At the rev-vdW-DF2 level, Mo(CH₃) on Mo(110) shows a shortest bond from adsorbate Mo to surface Mo of 2.42 Å, a shortest interfacial C–Mo bond, adsorbate C to surface Mo of 2.43 Å, a d(Mo–C) in the adsorbate of 2.19 Å and a longest carbon-hydrogen bond length in the adsorbate of 1.13 Å.